First-principles data

ZrNb$_{2}$C$_{3}$ [Immm, no. 71], V$_{Zr}^{0}$, supercell of 30 atoms by PBEsol => mean density of states in a window of roughly ±0.4 eV centred on E$_{F}$ 0.286 states/eV per atom
Ca$_{3}$Ag$_{2}$Al$_{9}$ [C2/m, no. 12], Ge$_{Al}$ (8-fold site), 1 of 18 replaced by LDA => mean density of states in a window of roughly ±0.4 eV centred on E$_{F}$ 0.337 states/eV per atom
Y4AsP2 [P21/m], Ta substituting for Y (next to 4 P), 1 in 16 by HSE06 => mean density of states in a window of roughly ±0.4 eV centred on E$_{F}$ 0.467 states/eV per atom
Be$_{17}$Zr$_{2}$ [R$\bar{3}$m, no. 166], V$_{Be}^{0}$ (12-fold site), supercell of 38 atoms by HSE06 => mean density of states in a window of roughly ±0.4 eV centred on E$_{F}$ 0.157 states/eV per atom
SiSn [Pmna, no. 53] by PBEsol => mean density of states in a window of roughly ±0.4 eV centred on E$_{F}$ 0.146 states/eV per atom
TaCoNiSi$_{3}$ [R3m, no. 160] by HSE06 => mean density of states in a window of roughly ±0.4 eV centred on E$_{F}$ 0.144 states/eV per atom
Sc$_{2}$ZrS$_{3}$ [P6$_{3}$/mmc, no. 194], V$_{S}^{0}$ (next to 3 Sc and 3 Zr), supercell of 36 atoms by PBEsol => mean density of states in a window of roughly ±0.4 eV centred on E$_{F}$ 0.499 states/eV per atom
Zr$_{3}$Zn$_{3}$N [Fd$\bar{3}$m, no. 227] by OFR2 => mean density of states in a window of roughly ±0.4 eV centred on E$_{F}$ 0.643 states/eV per atom